First-principles data

## beta-Si3N4 in P63/m, Ti on Si's site next to interstitial H, charge -2, Cs symmetry, local vibrational mode: the 6th highest of 7, mostly of atoms other than the defect's H, in a phonon gap
r2SCAN meta-GGA results
fraction of the mode's kinetic energy on a nearby Si atom (larger contribution of 2 such atoms): 0.04
fractional contribution of a nearby silicon atom to the kinetic energy of the mode (lesser of 2 such contributions): 0.04

## α-Al2O3 in R-3c, Ca on Al's site next to interstitial H, charge +2, C1 symmetry, local vibrational mode: the highest of 2, mainly a stretch of O-H
r2SCAN meta-GGA results
mode kinetic energy fraction on the defect H: 0.94
normalized kinetic energy distribution (KED) weight in the mode for a neighboring O atom 0.99 Å away from the defect's H: 0.06
tilt of the defect H atom's oscillation direction away from the c-axis: 39 degrees

## ordered Hf0.5Zr0.5O2 in Pc, no. 7, hydrogen in an interstitial position adjacent to hydrogen in an interstitial position (H_i–H_i), polar orthorhombic phase, Hf and Zr in alternate (001) planes, charge 0, C1 symmetry, local vibrational mode: the 4th highest of 4, mainly a rattling of the whole H2 molecule
r2SCAN meta-GGA results
fraction of the mode's kinetic energy on the other of the two defect H atoms: 0.55
proportion of the vibrational mode's kinetic energy carried by one atom of the defect's hydrogen pair: 0.35

## 4H-silicon carbide in P63mc, no. 186, boron in an interstitial position (B_i), 4H polytype, charge +3, C3v symmetry, local vibrational mode: the 2nd highest of 2, 2-fold degenerate, in a phonon gap
r2SCAN meta-GGA results
fraction of the mode's kinetic energy on a C atom 1.74 Å from the defect's B atom (smaller fraction of 2 such atoms): 0.04
squared amplitude of the normalised mass-weighted eigenvector on a Si atom 2.31 Å from the defect B, 3rd largest of 5 such values: 0.03
4th largest fractional contribution to the mode kinetic energy among the 5 Si neighbours 2.31 Å away from the B of the defect: 0.03
5th largest fractional contribution to the mode kinetic energy among the 5 Si neighbours 2.31 Å away from the B of the defect: 0.03

## Si (silicon), nitrogen at a substitutional site adjacent to selenium at a substitutional site (N_Si–Se_Si), charge 0, C3v symmetry, local vibrational mode: the only one, 2-fold degenerate
r2SCAN meta-GGA results
mode kinetic energy fraction on the defect N: 0.78
kinetic energy fraction of the mode localised on the largest contributor of the 3 Si neighbours at 1.83 Å from the defect N: 0.07
kinetic energy fraction of the mode localized on the 2nd largest contributor of the 3 Si neighbors at 1.83 Å from the defect N: 0.07
squared amplitude of the normalised mass-weighted eigenvector on a Si atom 1.83 Å from the defect N, 3rd largest of 3 such values: 0.07

## InGaZnO4 (IGZO) in P2/m, no. 10, nitrogen in an interstitial position (N_i), Ga and Zn ordered in rows, charge +3, C1 symmetry, local vibrational mode: the 3rd highest of 3 found about its light atoms
r2SCAN meta-GGA results
remark: further local modes may be missing
normalized kinetic energy distribution (KED) weight in the mode for a neighboring O atom 1.28 Å away from the defect's N: 0.46
normalized kinetic energy distribution (KED) weight in the mode for a neighboring O atom 1.25 Å away from the defect's N: 0.41
mode kinetic energy fraction on the defect N: 0.12

## MgO (magnesium oxide), boron atom occupying a magnesium lattice site adjacent to a fluorine atom occupying an oxygen lattice site (B_Mg–F_O), charge +1, Cs symmetry, local vibrational mode: the highest of 3, mainly a stretch of O-B
r2SCAN meta-GGA results
mode kinetic energy fraction on the defect B: 0.67
normalized kinetic energy distribution (KED) weight in the mode for a neighboring O atom 1.52 Å away from the defect's B: 0.17
mode kinetic energy fraction on O at 1.55 Å from the defect B atom (higher value of 2 such neighbors): 0.03
fractional contribution to the mode's kinetic energy from the smaller contributor of 2 oxygen atoms 1.55 Å from the defect's boron: 0.03
angle between ⟨100⟩ and the displacement of the defect B atom: 9 degrees

## m-zirconium dioxide, silicon atom occupying a zirconium lattice site adjacent to hydrogen in an interstitial position (Si_Zr–H_i), charge -1, C1 symmetry, local vibrational mode: the 5th highest of 6, a bend or wag of H across its bond to Si
r2SCAN meta-GGA results
mode kinetic energy fraction on the defect H: 0.61
normalized kinetic energy distribution (KED) weight in the mode for a neighboring O atom 1.66 Å away from the defect's Si: 0.12
normalized kinetic energy distribution (KED) weight in the mode for a neighboring O atom 1.63 Å away from the defect's Si: 0.10
normalized kinetic energy distribution (KED) weight in the mode for a neighboring O atom 1.64 Å away from the defect's Si: 0.08
mode kinetic energy fraction on the defect Si: 0.05

## GaN (gallium nitride), silicon atom occupying a gallium lattice site (Si_Ga), charge +1, C3v symmetry, local vibrational mode: the 2nd highest of 5, mostly of atoms other than the defect's Si
r2SCAN meta-GGA results
remark: may lie within the host's longitudinal optical band
fractional contribution to the mode's kinetic energy from the largest contributor of 3 nitrogen atoms 1.78 Å from the defect's silicon: 0.41
mode kinetic energy fraction on N at 1.78 Å from the defect Si atom (2nd highest value among 3 such neighbors): 0.18
fraction of the mode's kinetic energy on an N atom 1.78 Å from the defect's Si (3rd largest fraction among 3 such atoms): 0.17
mode kinetic energy fraction on the defect Si: 0.08

## bixbyite indium(III) oxide, aluminum atom occupying an indium lattice site adjacent to a carbon atom occupying an oxygen lattice site (Al_In–C_O), charge +4, C1 symmetry, local vibrational mode: the 5th highest of 7 found about its light atoms, mainly a stretch of O-Al
r2SCAN meta-GGA results
remark: further local modes may be missing
normalized kinetic energy distribution (KED) weight in the mode for a neighboring O atom 1.75 Å away from the defect's Al: 0.57
mode kinetic energy fraction on the defect Al: 0.25
mode kinetic energy fraction on O at 1.28 Å from the defect C atom (higher value of 2 such neighbors): 0.03
fractional contribution to the mode's kinetic energy from the smaller contributor of 2 oxygen atoms 1.28 Å from the defect's carbon: 0.03
mode kinetic energy fraction on the defect C: 0.03
mode kinetic energy fraction on O at 1.77 Å from the defect Al atom (higher value of 2 such neighbors): 0.03

## quartz (silica) in P3221, no. 154, nitrogen atom occupying an oxygen lattice site (N_O), charge +1, C1 symmetry, local vibrational mode: the only one, an asymmetric Si-N-Si stretch, in a phonon gap
r2SCAN meta-GGA results
remark: may lie within the host's longitudinal optical band
mode kinetic energy fraction on the defect N: 0.77
squared amplitude of the normalised mass-weighted eigenvector on a Si atom 1.79 Å from the defect N, larger of 2 such values: 0.11
fraction of the mode's kinetic energy on a Si atom 1.79 Å from the defect's N atom (smaller fraction of 2 such atoms): 0.09
tilt of the defect N atom's oscillation direction away from the c-axis: 54 degrees

## monoclinic hafnia, zirconium atom occupying a hafnium lattice site adjacent to nitrogen in an interstitial position (Zr_Hf–N_i), charge +3, C1 symmetry, local vibrational mode: the 2nd highest of 2
r2SCAN meta-GGA results
remark: the structure may be metastable in r2SCAN; may lie within the host's longitudinal optical band
mode kinetic energy fraction on the defect N: 0.45
normalized kinetic energy distribution (KED) weight in the mode for a neighboring O atom 1.39 Å away from the defect's N: 0.20
fractional contribution to the mode kinetic energy from an O atom in the neighbourhood of the defect: 0.07
normalized kinetic energy distribution (KED) weight in the mode for a neighboring O atom 1.44 Å away from the defect's N: 0.05
normalized kinetic energy distribution (KED) weight in the mode for a neighboring O atom 1.43 Å away from the defect's N: 0.03

## h-boron nitride, magnesium atom occupying a boron lattice site adjacent to hydrogen in an interstitial position (Mg_B–H_i), at the measured lattice, charge 0, Cs symmetry, local vibrational mode: the only one, mainly a stretch of N-H
r2SCAN meta-GGA results
mode kinetic energy fraction on the defect H: 0.93
normalized kinetic energy distribution (KED) weight in the mode for a neighboring N atom 1.02 Å away from the defect's H: 0.07
tilt of the defect H atom's oscillation direction away from the c-axis: 64 degrees

## ZnO (zinc oxide), sodium atom occupying a zinc lattice site adjacent to hydrogen in an interstitial position (Na_Zn–H_i), charge 0, Cs symmetry, local vibrational mode: the 3rd highest of 4, a bend or wag of H across its bond to O
r2SCAN meta-GGA results
mode kinetic energy fraction on the defect H: 0.94
tilt of the defect H atom's oscillation direction away from the c-axis: 89 degrees

## zinc blende Si0.5Ge0.5, boron in an interstitial position (B_i), an ordered alloy, charge +1, C3v symmetry, local vibrational mode: the 3rd highest of 3 found about its light atoms, mostly of atoms other than the defect's B, 2-fold degenerate, in a phonon gap
r2SCAN meta-GGA results
remark: the structure may be metastable in r2SCAN; further local modes may be missing
kinetic energy fraction of the mode localised on the largest contributor of the 3 Ge neighbours at 2.34 Å from the defect B: 0.03
kinetic energy fraction of the mode localized on the 2nd largest contributor of the 3 Ge neighbors at 2.34 Å from the defect B: 0.02
squared amplitude of the normalised mass-weighted eigenvector on a Ge atom 2.34 Å from the defect B, 3rd largest of 3 such values: 0.02

## wurtzite BeO in P63mc, B on Be's site next to interstitial H, charge -2, C1 symmetry, local vibrational mode: the highest of 3, mainly a stretch of B-H
r2SCAN meta-GGA results
mode kinetic energy fraction on the defect H: 0.92
mode kinetic energy fraction on the defect B: 0.07
tilt of the defect H atom's oscillation direction away from the c-axis: 63 degrees